First-principles data

SiO<sub>2</sub>(101) (α-cristobalite, 4.9 single silanols/nm²), band of the Si-O stretch of OH bonded to Si (mixed with the bend of OH bonded to Si; motion of the slab's own bonds; 5 modes per cell) at the reacting site before the step O-H* + SiH2I2 → O-SiH2I* + HI, slab model with a cell area of 1.6 nm² | rev-vdW-DF2 | mean internuclear distance r of the bonds taking part in the stretch 1.644 Å